Calculated properties

Al1 In1 N2 (P4/mmm) | r2SCAN meta-GGA (remark: doubtful: it includes the strain energy of another functional's geometry) | energy of mixing ΔE_mix (reference states: AlN and InN, both in space group Fm-3m) 322.1 meV per atom
Al1 In3 N4 (Pm-3m) | DFT (PBEsol) (remark: doubtful: the cell and its end members may not have kept one structure) | energy of mixing ΔE_mix (reference states: AlN and InN, both in space group Fm-3m) 175.9 meV per atom